First-principles data

With r2SCAN+rVV10 in VASP, we obtain for a single Mo adatom on Cu(111) with Pb in a quarter of its top layer (remark: not checked against measurements; the adatom is metastable, as it's lower once it enters or rearranges the surface; functionals disagree on its spin; the added element's arrangement is assumed) a lowest hopping diffusion barrier of 0.496 eV.
Calculations on gaseous Mg(NH2)(NEt2) (name: amido(diethylamido)magnesium) with binary-encounter-Bethe (BEB) theory on Hartree-Fock orbitals with an ωB97M-V threshold (remark: not checked against measurements) yield a total ionization cross section at an incident electron energy of 50 eV of 17.7 Å², a total ionization cross section at an incident electron energy of 70 eV of 18.6 Å², a total ionization cross section at an incident electron energy of 100 eV of 18.0 Å², a total ionization cross section at an incident electron energy of 200 eV of 14.2 Å², a total ionization cross section at an incident electron energy of 500 eV of 8.26 Å² and a total ionization cross section at an incident electron energy of 1000 eV of 4.98 Å².
Calculations on the reaction O-H* + Hf(NMe2)4 → O-Hf(NMe2)3* + HNMe2 (Hf(NMe2)4 = tetrakis(dimethylamido)hafnium) at a full inhibitor layer of iodoethane (bound by EtI → C2H5* + I*; 1.7 per nm²) on amorphous HfO2 with 6.7 OH per 100 Å² of surface (1.19 nm² cell, gas at 10 Pa) with transition-state theory on r2SCAN+rVV10 (remark: not checked against measurements; one patch of a glass that a learned potential made; other bonds change too; with estimated vibrations) yield a lg(k_rev/s⁻¹), T = 250 °C of 8.6, a k_B T² d ln k_des/dT for the gaseous product at 250 °C of 0.93 eV, a lg(A/s⁻¹), desorption of the gaseous product, T = 250 °C of 19.2, a log10 k in s⁻¹ for the product desorption step at 250 °C of 10.3 and a base-10 logarithm of the reactive sticking coefficient, 250 °C of 0.0.
Calculations on an ordered monolayer of the thiol C12H26S (R-SH → RS* + ½ H2, R = dodecyl) on clean iridium (111) surface (5.24 molecules per nm², 1 per cell) with BEEF-vdW on rev-vdW-DF2 geometries (remark: not checked against measurements) yield a bare-surface work function Φ_0 of 5.72 eV.
Calculations on one Mo adatom on H-terminated Ru(0001) with H in every fcc hollow with r2SCAN+rVV10 (remark: this method missed its lab check on metal adatoms; the adatom is metastable, as it's lower once it enters or rearranges the surface) yield an atomic adsorption energy with respect to the isolated atom (negative means binding) of -2.726 eV.
With transition-state theory with Eckart tunneling on ωB97M-V//ωB97X-D3(BJ), we obtain for the gas-phase reaction Ru(tmm)(CO)2 + Si(OH)3(Si(OH)3) → Ru(Si(OH)3)2(tmm)(CO)2 (second reactant: a molecular model of an oxygen vacancy, which is an Si-Si bond; surface modeled: silica; tmm: trimethylenemethane) (remark: not checked against measurements; overstated, as the saddle lies below the reactants) a log10 of the high-pressure-limit rate constant (cm³ molecule⁻¹ s⁻¹) at 100 °C of -13.2, a log10 of the high-pressure-limit rate constant (cm³ molecule⁻¹ s⁻¹) at 200 °C of -14.0, a log10 of the high-pressure-limit rate constant (cm³ molecule⁻¹ s⁻¹) at 300 °C of -14.5 and a log10 of the high-pressure-limit rate constant (cm³ molecule⁻¹ s⁻¹) at 400 °C of -14.8.
With transition-state theory on r2SCAN-D4//PBE0-D3(BJ), we obtain for the gas-phase reaction Ge(OiPr)4 → GeH(OiPr)3 + Me2CO (remark: not checked against measurements) a lg(k∞/s⁻¹) at T = 200 °C of -11.3, a lg(k∞/s⁻¹) at T = 300 °C of -7.0 and a lg(k∞/s⁻¹) at T = 400 °C of -3.9.
Calculations on the gas-phase dissociative ionization e⁻ + GaMe(OMe) → GaMe⁺ + OCH3 + 2 e⁻ with r2SCAN-D4//ωB97X-D3(BJ) (remark: not checked against measurements) yield a thermochemical threshold at 0 K of 10.08 eV.
Calculations on the etch step (*Si)3Si• + CHF3(g) → (*Si)3SiF + CHF2(g) (the dangling bond taking F from CHF3) on hydrogen-terminated silicon (111) with one Si-H bond per top-layer atom (1.15 nm² cell) with RPBE//r2SCAN+rVV10 (remark: not checked against measurements) yield an E_ads = E(surface + reactant) − E(surface) − E(reactant) of 0.10 eV, an energy of reaction for infinitely separated reactants and products of -0.30 eV, an adsorbed product complex energy with respect to the isolated reactants of -0.17 eV and an E_des of the gaseous product of -0.14 eV.
Calculations on dissociative ionization of gas-phase SiF2Br by electron impact to give SiFBr⁺ + F + 2e⁻ with B2GP-PLYP-D3(BJ)//ωB97X-D3(BJ) (remark: not checked against measurements) yield a thermochemical threshold at 0 K of 14.36 eV.
With r2SCAN with HSE06 band edges, we obtain for C at an interstitial site in macedonite (PbTiO3) (in the growth that favours it most, with chemical potentials relative to the elements of 0 eV for C) (remark: a lower state may be missing; not checked against measurements) a midgap formation energy of 2.72 eV.
Calculations on the reaction O-H* + O-SiH2Cl* → (O)2SiH2* + HCl (later ligand exchange; following O-H* + SiH2Cl2 → O-SiH2Cl* + HCl; the grafted Si is bonded to one O of the surface) on hydroxylated α-Al2O3(0001) surface (15.3 bridging OH nm⁻²) (1.37 nm² cell) with HSE06-D3(BJ)//r2SCAN+rVV10 (remark: not checked against measurements) yield an E_rxn to fully separated products of 0.80 eV, a reaction energy ΔE before by-product desorption, products adsorbed of 0.43 eV and a ΔE_des of the gaseous product of 0.37 eV.
Calculations on a Si atom (bonded to 3 O at 1.64 to 1.65 Å and 1 Si at 2.42 Å; 1.4 Å from the defect's centre; 5.1 Å into the amorphous SiO2 from the interface at the Ga face (0001) of GaN) at an O vacancy (charge 0; 4.4 Å into the amorphous SiO2 from the interface at the Ga face (0001) of GaN) in a stack of SiO2/GaN structure with polar interfaces with PBEsol ΔSCF on HSE06 geometries (remark: atoms' shifts narrowly missed their lab check; one small model of the interface; the frozen core made Si's shifts 12% too large in test molecules) yield a Si 2p core-level shift relative to the same atom in the defect-free structure of -0.63 eV, a ΔE_B^initial(Si 2p) vs. the same atom without the defect of -0.16 eV and a ΔE_B^final(Si 2p), screening term only, vs. the same atom without the defect of -0.47 eV.
Calculations on a surface Si atom (bonded to 4 O, and to P of the adsorbate; 1.5 Å below the adsorbate-free surface's top heavy atom) beside intact adsorbed PH3 on dried non-crystalline SiO2 with strained, surface-exposed Si and free OH at an areal density of 1.4 nm⁻² (coverage 0.69 per nm²) with r2SCAN ΔSCF on r2SCAN+rVV10 geometries (remark: its lab check passed, but had no case like this; one small patch, and a learned potential made the glass; the surface is metastable, as it has a lower form) yield an E_B(Si 2p3/2) (adsorbate-free surface E_vac = 0, calibrated to one experimental line) of 109.27 eV, a XPS chemical shift of Si 2p3/2 from the substrate component of 0.45 eV, an initial-state component of the Si 2p3/2 binding energy shift with respect to the substrate line of 0.85 eV and a ΔBE_final(Si 2p3/2) vs. substrate peak of -0.40 eV.
With HSE06, we obtain for Mg at the Si position next to the N vacancy in beta-Si3N4 (space group P63/m) (charge -2, spin 1/2, on the N site with 3 Si at a mean 1.73 Å, about Cs symmetry, nucleus: Si with 3 N at 1.78 Å, with the most spin) (remark: the isotropic part lacks core polarization) a ²⁹Si Fermi contact term of -844 MHz and an A_dip(²⁹Si) (A∥ = A_iso + 2A_dip) of -33.0 MHz.
Calculations on interstitial H at the triple Shockley stacking fault (5,3) on (0001) in SiC (space group P63mc) (4H polytype, Zhdanov numbers counted towards the Si face, charge +1) with HSE06 on r2SCAN geometries (VASP) (remark: not checked against measurements; a relaxation didn't converge; uncertain by about 0.01 eV from the potential step across the fault) yield a ΔE_seg (most stable site in or adjacent to the polar fault vs. the side where the guest is lower in energy, < 0 if bound) of 0.075 eV.
With r2SCAN+rVV10, we obtain for Mo(C6H6)2 adsorbed on a full inhibitor layer of acetic acid (bound by AcOH → C2H3O* + O* + ½ H2; 3.9 per nm²), less one molecule per cell, on pristine Mo(110) (1.54 nm² cell) (remark: not checked against measurements; a structure isn't fully relaxed) a molecular ΔE_ads (negative for binding) of -1.13 eV.
Calculations on a short-circuited CoSi2(001)/Hf0.5Zr0.5O2(001)/CoSi2(001) capacitor with a ferroelectric Pca2_1 film and Si-terminated electrodes (16 cation planes thick, ordered alloy, fluorite-type CoSi2 strained to fit the film, abrupt single-domain model, polarization counted from cubic fluorite) with r2SCAN+rVV10 (remark: not checked against measurements) yield an average out-of-plane polar displacement of cations relative to anions in the bulk of 0.29 Å.
Calculations on RhAl (space group Pm-3m) (in shear on (112) along [-1-11], other stresses relaxed) with r²SCAN yield a volumetric strain at a shear strain of 21% of 1.6 %, a volumetric strain at a shear strain of 24.5% of 2.0 %, a volumetric strain at a shear strain of 28% of 2.4 %, a volumetric strain at a shear strain of 31.5% of 2.8 %, a volumetric strain at a shear strain of 35% of 3.2 % and a volumetric strain at a shear strain of 38.5% of 3.6 %.
Calculations on the reaction of HF(aq) with the low-k SiOCH model cluster Si(OSiH3)2(OH)-CH3 that cleaves the Si–C bond (3 further explicit waters, etchant at 1 mol/L, associative path) with PBE0-D3(BJ)/SMD//B3LYP-D4 (remark: this method missed its lab check) yield a Gibbs free energy barrier at 25 °C (largest rise from the reactants or any preceding minimum) of 169.5 kJ mol⁻¹ and a log10 of the Eyring rate constant per bond (s⁻¹) at 25 °C and 1 M etchant of -16.9.
With HSE06 on r2SCAN geometries, we obtain for a Zn atom (bonded to 5 O; to 4 O without the defect; 2.97 Å from the defect) at interstitial H (charge -1; as H on metal; nearest metals Zn at 1.7 Å, Zn at 1.7 Å, Zn at 2.4 Å, Zn at 2.5 Å and Zn at 3.0 Å) in amorphous InGaZnO4 (cooled at 270 K/ps) (remark: such values missed their lab check; a learned potential made the glass; usually not the lowest form at this charge; the sign means little, as η is near 1) a ⁶⁷Zn quadrupolar coupling constant C_Q of -26.0 MHz.
With PBEsol + Boltzmann transport with a constant relaxation time, we obtain for B2 PdCu (r2SCAN structure) (remark: the same calculation in r2SCAN missed its lab check on Hall coefficients for a constant mean free path; the mean Hall coefficient's sign depends on the scattering that is assumed) an ordinary low-field Hall coefficient R_H at 295 K (negative for electrons) of -0.693 ×10⁻¹⁰ m³/C.
Calculations on Cu at the Zr position in baddeleyite (ZrO2) (in its lowest form at each charge) with HSE06 (remark: not checked against measurements) yield a relaxation volume for q = -2, E_F at the VBM of 1.9 Å3 and a relaxation volume in charge state -2 with the Fermi level at the conduction band minimum of 3.0 Å3.
Calculations on the N2(a) → 2 N(a) step on an Al3Ti(110) slab with Al termination with rev-vdW-DF2 yield a stretched N–N distance of the dissociating bond in the transition state of 1.81 Å, a magnitude of the imaginary frequency at the transition state in the rigid-slab approximation of 458 cm⁻¹, a net Bader charge of the adsorbate at the transition state of -3.26 e and a zero-point energy correction to the forward activation energy of -0.05 eV.